DFT results

the gas-phase reaction Mg(NHMe)2 → Mg(NHMe) + NHMe was studied in CCSD(T)//PBE0-D3(BJ) (remark: not checked against measurements), where its bond-breaking enthalpy at 298 K equals 312.7 kJ mol⁻¹. Within ωB97M(2)//PBE0-D3(BJ), the gas-phase reaction Ni(MeCp)(allyl) → Ni(MeCp) + allyl (remark: not checked against measurements; far from the other functionals) is found to have a bond-breaking enthalpy at 298 K of 422.3 kJ mol⁻¹. Within CCSD(T)//PBE0-D3(BJ), the gas-phase reaction NbCl2 → NbCl + Cl (remark: not checked against measurements) is found to have a bond-breaking enthalpy at 298 K of 498.1 kJ mol⁻¹. the gas-phase reaction Fe(CO)4(NH3) → Fe(CO)3(NH3) + CO was studied in r2SCAN-D4//PBE0-D3(BJ) (remark: this method missed its lab check; a ground state's spin is unsure), where its bond-breaking enthalpy at 298 K equals 144.0 kJ mol⁻¹. the gas-phase reaction TiCl(NH2)3 → TiCl(NH2)2 + NH2 was studied in r2SCAN-D4//PBE0-D3(BJ) (remark: not checked against measurements), where its bond-breaking enthalpy at 298 K equals 355.0 kJ mol⁻¹. Within r2SCAN-D4//PBE0-D3(BJ), the gas-phase reaction Zn(NH2)2 → Zn(NH2) + NH2 (remark: not checked against measurements) is found to have a bond-breaking enthalpy at 298 K of 338.0 kJ mol⁻¹. the gas-phase reaction GaCl2(OH) → GaCl(OH) + Cl was studied in CCSD(T)//PBE0-D3(BJ) (remark: not checked against measurements), where its bond-breaking enthalpy at 298 K equals 410.2 kJ mol⁻¹. Within CCSD(T)//PBE0-D3(BJ), the gas-phase reaction SBr → S + Br (remark: not checked against measurements) is found to have a bond-breaking enthalpy at 298 K of 229.8 kJ mol⁻¹. the gas-phase reaction Co(CO)2(NO)(NMe3) → Co(CO)2(NO) + NMe3 was studied in ωB97M-V//PBE0-D3(BJ) (remark: this method missed its lab check; spin-contaminated), where its bond-breaking enthalpy at 298 K equals 105.3 kJ mol⁻¹, its ΔrG (298 K, 1 bar) equals 53 kJ mol⁻¹, its ΔrG (500 K, 1 bar) equals 15 kJ mol⁻¹ and its ΔrG (700 K, 1 bar) equals -22 kJ mol⁻¹. Within ωB97M-V//PBE0-D3(BJ), the gas-phase reaction SiF3(Me-amd) → SiF2(Me-amd) + F (Me-amd: N,N'-dimethylacetamidinato) is found to have a bond-breaking enthalpy at 298 K of 676.0 kJ mol⁻¹, a ΔrG (298 K, 1 bar) of 629 kJ mol⁻¹, a ΔrG (500 K, 1 bar) of 597 kJ mol⁻¹ and a ΔrG (700 K, 1 bar) of 566 kJ mol⁻¹. the gas-phase reaction BMe2(OSiH3) → BMe2 + OSiH3 was studied in ωB97M(2)//PBE0-D3(BJ) (remark: not checked against measurements), where its bond-breaking enthalpy at 298 K equals 629.2 kJ mol⁻¹. the gas-phase reaction Ga(SMe)3 → Ga(SMe)2 + SMe was studied in ωB97M-V//PBE0-D3(BJ) (remark: not checked against measurements), where its bond-breaking enthalpy at 298 K equals 324.1 kJ mol⁻¹, its ΔrG (298 K, 1 bar) equals 270 kJ mol⁻¹, its ΔrG (500 K, 1 bar) equals 231 kJ mol⁻¹ and its ΔrG (700 K, 1 bar) equals 192 kJ mol⁻¹.